Computed values

Rb$_{2}$LiIrI$_{2}$Br$_{4}$ (space group C2/m) | vdW-DF2 | energy of mixing from Rb2LiIrBr6 and Rb2LiIrI6 in the P-3m1 structure: -4.257 meV/atom